{"compound": "P63/mmc BaNiO3(10-10) on P63mc MgTe(10-10)", "method": "r²SCAN+rVV10", "work of separation [J/m²]": 0.815, "shortest distance across [Å]": 2.06, "interface dipole [eV]": -3.46}
{"compound": "film of tetragonal Ba2ZrO4(001) on tetragonal Ca4Sb2O(001)", "method": "r²SCAN+rVV10 with HSE06 band edges", "valence offset (film less substrate) [eV]": -3.38, "conduction offset (film less substrate) [eV]": -0.130}
{"compound": "tetragonal Nb4O5(100)/tetragonal BaTiO3(110) junction", "method": "r²SCAN+rVV10", "remark": "this method failed a lab check: work of separation", "work of separation [J/m²]": 2.42}
{"compound": "cubic BP(111)B/hexagonal ZnO(0001)A junction", "method": "r²SCAN+rVV10", "work of separation [J/m²]": 3.73, "shortest distance across [Å]": 1.48, "interface dipole [eV]": 1.94}